Calculated properties

SnMgO2 (P21/m) was studied in PBE+D3(BJ), where its volume equals 16.0 Å³ per atom.